Simulation summary

Q: What does HISS give for a vacancy of O in monoclinic HfO2 in P21/c (on the O site with 4 Hf neighbours at a mean 2.20 Å, net spin 0 μB at charge 0 and 1 μB at charge -1) (remark: the host also self-traps holes; such values missed their lab check)?
A: The vertical emission energy for radiative hole capture at charge state -1 is 5.20 eV.